Computed values

Crystal; Symmetry; Case; Theory; Remark; Result
α-cristobalite SiO2(101) with 2.4 OSiMe3 and 2.4 OH per nm²; -; "C atom (in a molecule with no bond to the surface; bonded to H, 2 C and Hf; one of 5 alike) of intact adsorbed HfCp(NMe2)3, coverage 0.61 per nm²"; PBEsol ΔSCF on r²SCAN+rVV10 geometries; "not checked against measurements; one of several forms of this termination"; C 1s CLS (zero at C attached to H, 2 C and Hf in gas-phase Hf(C5H5)(NMe2)3) -0.76 eV
V_C near the SiO2/4H-SiC(1-100) interface; -; 4-fold Si-coordinated site in 4H-SiC, 2.0 Å away from interface 1; HSE06; "one site in one model; the defect moves or rebonds away from this site; includes a wider rearrangement of the stack; this method missed its lab check; includes rebonding"; "vertical transition level for charge +2 to +1 above the VBM of 4H-SiC 2.13 eV; relaxation energy after the vertical transition from charge +2 to +1 0.60 eV; vertical transition level for charge +1 to +2 above the VBM of 4H-SiC 0.76 eV; relaxation energy after the vertical transition from charge +1 to +2 0.77 eV; ΔQ = (Σ m_i ΔR_i²)^½ between charge states +2 and +1 14.0 amu^½ Å"
amorphous In-Ga-Zn oxide (In:Ga:Zn = 4:1:1); -; "Ga atom (neighbours O at 1.83, 1.84 and 1.91 Å; H at 1.57 Å; nearest metal Ga at 2.98 Å; 1.57 Å from the defect) at an O vacancy with one H 3.5 Å away (charge -1; as H on metal; the missing O was bonded to 2 In and 1 Ga; the metals nearest to the vacant site are In at 1.7 Å, In at 1.8 Å, In at 2.1 Å, In at 3.0 Å and In at 3.6 Å)"; r²SCAN; "such values missed their lab check; a learned potential made the glass; it may ionize in a larger cell; metals trap two of the electrons, and in HSE06 such forms are almost never as stable as charge +1"; "⁷¹Ga quadrupole coupling constant (C_Q) 18.8 MHz; EFG asymmetry parameter η 0.79"
polar orthorhombic (Pca21) HfO2 with La on 3.12% of the cation sites and P on 3.12% of the cation sites; -; stress-free, one quasi-random Hf30LaPO64 cell, single domain, axis 1 the long one and 3 along the polarization as counted from fluorite; PBEsol; not checked against measurements; "C44 84 GPa; C55 77 GPa; C66 114 GPa"
CO adsorbed on a fluorinated α-Al2O3(1-102) surface bearing 8.2 terminal F/nm² and 8.2 bridging F/nm²; -; molecularly adsorbed at 0.82 per nm²; ωB97M-V//r²SCAN+rVV10; "not checked against measurements; the surface is metastable, as it has a lower form"; adsorption energy E_ads (negative = exothermic) -0.19 eV
1T-HfS2; P-3m1; vanadium replacing hafnium; DD-RSH-CAM; "a charge may not be stable; unreliable, as a larger cell changes the relaxation energy greatly; this method missed its lab check on levels"; "Franck–Condon relaxation energy on hole trapping by the -2 charge state 0.48 eV; average vibrational quantum for hole capture by a center of charge -2 32 meV"
gas-phase oxidative addition Rh(MeCp) + CH3OH → RhH(CH3O)(MeCp); -; -; PW6B95-D3(BJ)//ωB97X-D3(BJ); the same calculation in ωB97M-V missed its lab check on activation energies; 298 K activation enthalpy for the triplet channel measured from the separated-reactant asymptote 38.2 kJ/mol
bond scission in Ni(CH2CHCH2)2* to give Ni(CH2CHCH2)* and CH2CHCH2* on Si-terminated NiSi2(111) with a pre-existing Ni adlayer of 15.6 atoms per nm²; -; surface cell area 1.15 nm²; optB88-vdW//rev-vdW-DF2; "the same calculation in rev-vdW-DF2 missed its lab check on clean surfaces' barriers; an adsorbed state may be short-lived; an earlier saddle may be higher; the top lies below the separated reactants or products"; E_TS − E_IS, with the adsorbed reactant as initial state -0.06 eV